Computed values

crystal, symmetry, functional, result
RhRuZrSc, "P4mm, no. 99", r2SCAN, cell volume per atom 17.0 A^3/atom
TlPb2IrO8, Cmmm, r2SCAN, magnetization M 0.00 μ_B/atom
Bi2SbSe4, "C2/m, no. 12", r2SCAN+rVV10, R at λ = 450 nm 54 %; R at λ = 550 nm 50 %; R at λ = 633 nm 47 %; R at λ = 650 nm 46 %
C9H14N2O2S2, "P-1, no. 2", r2SCAN+rVV10, hole effective mass at 8° from [1−10] 27 mₑ